DFT results

When the reaction Si-CH3 + HBr → Si-Br + CH4 of one molecule with one Si-CH3 bond in porous carbon-doped oxide (SiCOH) with a methyl-to-silicon ratio of 2:3 (Si27C18O45H54 supercell) (scissile bond of 1.84 Å chosen to give a low-energy transition structure, attacked Si center bearing 3 O and 1 C, departing C bearing 3 H and 1 Si, angled 111°, 111° and 112° from that bond) is calculated with r2SCAN on r2SCAN+rVV10 geometries (remark: barely checked against measurements; the glass is a bond-switching model; probably about 0.2 eV too low, to judge by coupled cluster on molecules), the transition-state energy (relative to the free gas and the empty glass) is 1.45 eV and the activation barrier (from the molecule's lowest state beside the bond) is 1.67 eV.
When the reaction Si-O + H2 → Si-H + H-O of one molecule with one Si-O bond in a-SiO_x with x = 1.5 (simulation cell: Si44O66) (for a single 1.66 Å bond selected for its low transition-state energy, attacked Si coordinated by 2 O and 2 Si, leaving O by 2 Si, Si–O–Si angle 147°) is calculated with r2SCAN+rVV10 (remark: barely checked against measurements; the glass is a bond-switching model; probably about 0.2 eV too low, to judge by coupled cluster on molecules), the transition-state energy (relative to the free gas and the empty glass) is 1.81 eV and the activation barrier (from the molecule's lowest state beside the bond) is 1.95 eV.
When the reaction Ge-Se + HCl → Ge-Cl + H-Se of one molecule with one Ge-Se bond in amorphous GeSe2 network (typical-bond average, N = 3) is calculated with PBE0-D3(BJ) on r2SCAN+rVV10 geometries (remark: barely checked against measurements; a learned potential made the glass; probably about 0.2 eV too low, to judge by coupled cluster on molecules), the transition-state energy (relative to the free gas and the empty glass) is 1.11 eV and the activation barrier (from the molecule's lowest state beside the bond) is 1.06 eV.
We ran PBE0-D3(BJ) on r2SCAN+rVV10 geometries on the reaction Al-O + H2 → Al-H + H-O of one molecule with one Al-O bond in amorphous LaAlO3 network (lowest located in a site search for this bond type) (remark: barely checked against measurements; a learned potential made the glass; probably about 0.2 eV too low, to judge by coupled cluster on molecules; the search is unsure in glasses with a metal; the molecule may have easier ways to react; the attacked bond doesn't fully break) and found that its transition-state energy (relative to the free gas and the empty glass) is 0.82 eV.
When the reaction Si-H + H2 → Si-H + H2 of one molecule with one Si-H bond in Si52N56H16 model of Si-rich a-SiN:H with 13% hydrogen content (lowest located in a site search for this bond type) is calculated with r2SCAN on r2SCAN+rVV10 geometries (remark: barely checked against measurements; the glass is a bond-switching model; probably about 0.2 eV too low, to judge by coupled cluster on molecules), the transition-state energy (relative to the free gas and the empty glass) is 1.91 eV.
We ran RPBE//r2SCAN+rVV10 on the etch step (*Ge)2SiCl2 + Cl(g) → (*Ge)SiCl3 + *Ge• (Cl• breaking the Si-Ge back bond, from the Si side; once the site has reacted with 1 Cl2) on Si0.5Ge0.5(100)-(2×1), with one Cl on each dimer atom (initial bond lengths at one Si site: Si–Cl 2.03 and 2.09 Å, Si–Ge 2.37 and 2.43 Å, cell area 1.22 nm²) (remark: r2SCAN+rVV10 missed its lab check on barriers; a higher saddle may lie on the way; includes the strain of a crowded layer; one random arrangement of the alloy; semilocal DFT tends to lower or remove radicals' barriers; the path was followed in a higher electronic state; the saddle covers only a later part of the step; the saddle may be that of another motion; without the halogen atom's spin-orbit coupling) and found that its transition-state energy (relative to the separated reactants) is -0.16 eV.
When the reaction Ge-Ge + CH3OH → Ge-OCH3 + H-Ge of one molecule with one Ge-Ge bond in amorphous GeSe network (single site chosen for a low-energy TS: bond length 2.55 Å, Ge under attack bound to 1 Se and 3 Ge, departing Ge bound to 3 Se and 1 Ge with angles of 110°, 110° and 127° to that bond) is calculated with r2SCAN on r2SCAN+rVV10 geometries (remark: barely checked against measurements; a learned potential made the glass; other bonds change too; probably about 0.2 eV too low, to judge by coupled cluster on molecules; the highest of 2 saddles; a higher saddle may lie on the way), the transition-state energy (relative to the free gas and the empty glass) is 1.62 eV and the activation barrier (from the molecule's lowest state beside the bond) is 0.63 eV.
We ran rev-vdW-DF2//r2SCAN+rVV10 on the ligand transfer O* + MoF6 → O-MoF5* + F*, which hands F to a top Ti atom (originally bonded to 5 O) on bare (110) surface of rutile TiO2 (simulation cell with a 1.15 nm² cross-section parallel to the surface) (remark: not checked against measurements; a barrierless path may exist; sensitive to the slab's thickness) and found that its transition-state energy (relative to the separated reactants) is -0.11 eV and its reverse barrier is 1.40 eV.
When the reaction Zn-O + NH3 → Zn-NH2 + H-O of one molecule with one Zn-O bond in amorphous ZnSnO3 (at one 1.91 Å bond picked as typical, with the attacked Zn bonded to 4 O, and the leaving O to 2 Zn and 1 Sn at angles of 103° and 117° to the bond) is calculated with rev-vdW-DF2 on r2SCAN+rVV10 geometries (remark: barely checked against measurements; a learned potential made the glass; other bonds change too; probably about 0.2 eV too low, to judge by coupled cluster on molecules; the search is unsure in glasses with a metal; includes a lasting rearrangement of the glass), the transition-state energy (relative to the free gas and the empty glass) is 2.09 eV.
We ran HSE06-D3(BJ)//r2SCAN+rVV10 with a ωB97M-V cluster correction on the etch step I(g) → I (on its neighbour Ge), with the surface's Ge-Ge (the named bond) parted, and Ge-H formed (the first reaction of I• near the Ge-Ge dimer bond of (*Ge)2(*GeH)GeI) on germanium (100)-(2×1) with a single hydrogen on each dimer atom (simulation cell with a 1.28 nm² cross-section parallel to the surface) (remark: r2SCAN+rVV10 missed its lab check on barriers; a barrierless path may exist; another bond may react more easily; semilocal DFT tends to lower or remove radicals' barriers; without the halogen atom's spin-orbit coupling) and found that its transition-state energy (relative to the separated reactants) is -0.44 eV.
We ran rev-vdW-DF2 on r2SCAN+rVV10 geometries on the reaction Si-O + HBr → Si-Br + H-O of one molecule with one Si-O bond in amorphous SiOCN (hydrogen content 11 at.%, cell composition Si40O40N18C10H14) (one 1.67 Å bond chosen for a low-energy final state, first coordination shell 3 O + 1 C around the attacked Si and 2 Si around the leaving O, whose bond angle is 153°) (remark: barely checked against measurements; the glass is a bond-switching model; probably about 0.2 eV too low, to judge by coupled cluster on molecules) and found that its transition-state energy (relative to the free gas and the empty glass) is 1.08 eV and its activation barrier (from the molecule's lowest state beside the bond) is 1.66 eV.
We ran r2SCAN+rVV10 on the reaction O-H* + Mn(EtCp)2 → O-Mn(EtCp)* + EtCpH (first ligand exchange) on hydroxylated monoclinic HfO2(-111), with 2.3 terminal OH and 2.3 bridging OH per nm² (1.31 nm² cell) (remark: this method missed its lab check on barriers; a lower path may exist; crowded by its periodic images; the gas's spin state is unsure) and found that its transition-state energy (relative to the separated reactants) is -1.12 eV.